According to r2SCAN, the Rh₃Ru(1 0 0) surface (space group I4/mmm, No. 139) (5.7 Å film) has an E_surf of 2.8 J/m².

At the vdW-DF3-opt2 level, the Ag₂AuPt(0 1 0) surface (space group C2/m, No. 12) (8.5 Å film) (remark: doubtful: it includes the strain energy of another functional's geometry) shows an E_surf of 1.5 J/m².

At the EAM (force field) level, the Ag₃Al₅(1 1 0) surface (space group P4/mmm, No. 123) (6.1 Å film) shows an E_surf of 1.0 J/m².

According to r2SCAN+SOC, the Ag₂BaSb₂(1 1 0) surface (space group P4/nmm, No. 129) (9.5 Å film) has an E_surf of 0.6 J/m².